Simulation summary

[rev-vdW-DF2] SiCl4 on Ni-terminated δ-Ni2Si(100) (b < a < c setting) with 2.9 PF3 nm⁻² preadsorbed, 1.05 nm² cell: Bader net charge Q_ads = 0.04 e, adsorbate-induced work function change = -0.46 eV, ω_max of the adsorbate (harmonic) = 605 cm-1
[r2SCAN+rVV10] RuCp2 adsorbed on β-Si3N4(0001) with 6.0 Si-H and 6.0 NH per nm², coverage 0.67 per nm², intact: sum of the net atomic Bader charges over the adsorbate = 0.00 e, ΔE_vac on adsorption = -0.19 eV